First-principles data

Within r2SCAN on HSE06 geometries, Mg on Hf's site next to a vacancy of O in HfO2 (Pca21) (charge +1, spin 1/2, on the O site with 3 Hf at a mean 2.10 Å, about C1 symmetry) (remark: this charge is never the stable one; the electron may be partly the host's own) is found to have a net spin on all the Hf atoms of -0.03 electrons, a net spin on all the Mg atoms of 0.00 electrons and a net spin on all the O atoms of 1.03 electrons.